rhombohedral Ba2PtSi (space group R3m, No. 160) by r²SCAN+SOC (remark: doubtful: it includes the strain energy of another functional's geometry) -> ΔH_f -0.74 eV per atom
orthorhombic Nb6Mo5Ge (space group Immm, No. 71) by PET-OMat-S (machine-learned potential) -> ΔH_f -0.12 eV per atom
orthorhombic MnPt5 (space group Cmmm, No. 65) by DFT-LDA (remark: doubtful: it includes the strain energy of another functional's geometry) -> ΔH_f -0.16 eV per atom
beta′-Mg9Si5 by HSE (remark: doubtful: it includes the strain energy of another functional's geometry) -> ΔH_f -0.13 eV per atom
tetragonal CaPdCuGa2 (space group I-4m2, No. 119) by DFT-LDA -> ΔH_f -0.53 eV per atom
monoclinic Bi2In3SbTe9 (space group Cm, No. 8), 2D slab, 1 monolayer by PET-MAD-S 1.6 (machine-learned potential) (remark: doubtful: it includes the strain energy of another functional's geometry) -> ΔH_f -0.30 eV per atom
monoclinic Sn4PtS5Se5 (space group Cm, No. 8) by PET-OMAD-S+D3(BJ) (machine-learned potential) -> ΔH_f -0.47 eV per atom
Ta4SeS (space group Imma) by rev-vdW-DF2 -> ΔH_f -0.55 eV per atom
monoclinic Ta2VO6 (space group C2/m, No. 12) by GGA-PBEsol -> ΔH_f -2.56 eV per atom
Pt10InGa5 (space group P2/m) by GGA-PBEsol -> ΔH_f -0.53 eV per atom
orthorhombic SrCaScAg4Ge3 (space group I212121, No. 24) by HSE (remark: doubtful: it includes the strain energy of another functional's geometry) -> ΔH_f -0.31 eV per atom
rhombohedral AuCuF6 (space group R-3, No. 148) by N12 (remark: doubtful: it includes the strain energy of another functional's geometry) -> ΔH_f -1.20 eV per atom
tetragonal Sc4HfRu (space group P4/mmm, No. 123) by MS-B86bl (remark: doubtful: it includes the strain energy of another functional's geometry) -> ΔH_f -0.20 eV per atom
monoclinic Li5RuO4 (space group C2/m, No. 12) by SCAN+rVV10 (remark: doubtful: it includes the strain energy of another functional's geometry) -> ΔH_f -1.90 eV per atom
rhombohedral La2AsTe (space group R-3m, No. 166) by r²SCAN -> ΔH_f -1.91 eV per atom
monazite-type lanthanum chromate(V) by r²SCAN+rVV10 (remark: doubtful: it includes the strain energy of another functional's geometry) -> ΔH_f -2.88 eV per atom
rhombohedral Mg3Rh3In (space group R-3m, No. 166) by MACE-MPA-0 (machine-learned potential) -> ΔH_f -0.50 eV per atom
cubic Rb2KCoH6 (space group Fm-3m, No. 225) by HSE -> ΔH_f -0.26 eV per atom
monoclinic LuWN3 (space group C2/c, No. 15) by optPBE-vdW (remark: doubtful: it includes the strain energy of another functional's geometry) -> ΔH_f -1.12 eV per atom
orthorhombic In3AlP2Sb2 (space group Amm2, No. 38) by r²SCAN -> ΔH_f -0.29 eV per atom
monoclinic In4Ga2Sb5P (space group C2, No. 5) by DFT-LDA (remark: doubtful: it includes the strain energy of another functional's geometry) -> ΔH_f 0.02 eV per atom
monoclinic Mo5S6Se4 (space group Cm, No. 8), 2D slab, 1 monolayer by HSE06+D3(BJ) (remark: doubtful: it includes the strain energy of another functional's geometry) -> ΔH_f -0.79 eV per atom
tetragonal Zr2Ta2Rh (space group I4/mmm, No. 139) by BEEF-vdW (remark: doubtful: it includes the strain energy of another functional's geometry) -> ΔH_f -0.32 eV per atom
monoclinic PdTaF6 (space group C2/m, No. 12) by r²SCAN+D3(BJ) -> ΔH_f -2.69 eV per atom